At the HSE06 level, Cu on As's site in monoclinic As2Se3 (P21/c) (on the 4e site with 3 Se neighbours at a mean 2.43 Å) (remark: this method missed its lab check on levels) shows a classical nonradiative multiphonon (NMP) barrier for electron capture in charge state -1 of 0.14 eV.
According to DD-RSH-CAM, Fe substituting for Ge (FeGe) in α-quartz GeO2 (remark: this method missed its lab check on levels) has a classical nonradiative multiphonon (NMP) barrier for electron capture in charge state 0 of 1.93 eV.